Calculated properties

Al1 N3 Sc1 Y1 (#156) was studied in DFT (PBEsol), where its a-axis lattice constant equals 3.180 Å, its cell length c equals 7.701 Å, its density ρ equals 4.996 g/cc, its mean nearest-neighbour distance equals 2.209 Å, its minimum first-shell distance around Al equals 2.141 Å and its largest Al–ligand distance in the first coordination shell equals 2.156 Å.
Hf2 N2 S1 (#71) was studied in DFT (PBEsol), where its a-axis lattice constant equals 3.476 Å, its cell parameter along the b axis equals 4.111 Å, its cell length c equals 11.33 Å, its density ρ equals 8.556 g/cc and its mean nearest-neighbour distance equals 2.213 Å.
Within DFT (PBEsol), TiWRh2 (P4/mmm) (+1.6% biaxial strain in the (001) plane) is found to have an a-axis lattice constant of 2.827 Å, a cell length c of 7.345 Å, a density ρ of 12.38 g/cc, a mean nearest-neighbour distance of 2.709 Å, a minimum first-shell distance around Ti of 2.704 Å and a largest Ti–ligand distance in the first coordination shell of 2.827 Å.
In the lab, Be3 Ti1 (R-3m) shows a = 4.49, c = 21.32 Å (NbBe3 type) and a density of 3.008 g/cm³ (X-ray density). Within DFT (PBEsol), Be3 Ti1 (#166) is found to have an a-axis lattice constant of 4.444 Å, a cell length c of 21.10 Å, a density ρ of 3.102 g/cc, a mean nearest-neighbour distance of 2.250 Å, a minimum first-shell distance around Be of 2.134 Å and a largest Be–ligand distance in the first coordination shell of 2.239 Å.
Within DFT (r2SCAN), O8 Si1 Sn1 Ti2 (#47) (under 4 GPa) is found to have an a-axis lattice constant of 2.935 Å, a cell parameter along the b axis of 6.402 Å, a cell length c of 6.463 Å, a density ρ of 5.066 g/cc, a mean nearest-neighbour distance of 1.891 Å and a minimum first-shell distance around O of 1.856 Å.
S1 Se1 Zn2 (#115) (uniaxial [001] strain of -1.2%) was studied in DFT (PBE), where its a-axis lattice constant equals 3.972 Å, its cell length c equals 5.521 Å, its density ρ equals 4.610 g/cc, its mean nearest-neighbour distance equals 2.398 Å, its minimum first-shell distance around Se equals 2.461 Å and its largest Se–ligand distance in the first coordination shell equals 2.461 Å.
Measurements on O2 V1 (I4/m) find a = 8.476, c = 3.824 Å (O2 V1 (A_H)). Measurements on O2 V1 (P21/c) find a density of 4.65 g/cm³ (specific gravity). O2 V1 (#87) was studied in DFT (PBE), where its a-axis lattice constant equals 10.12 Å, its cell length c equals 2.853 Å, its density ρ equals 3.768 g/cc, its mean nearest-neighbour distance equals 1.854 Å and its shortest V nearest-neighbor distance equals 1.840 Å.
Al1 Ga1 O3 (#161) (under biaxial strain of +2.4% in the (0001) plane) was studied in DFT (PBEsol), where its a-axis lattice constant equals 5.008 Å, its cell length c equals 13.01 Å, its density ρ equals 5.103 g/cc, its mean nearest-neighbour distance equals 1.913 Å, its minimum first-shell distance around O equals 1.905 Å and its largest O–ligand distance in the first coordination shell equals 2.118 Å.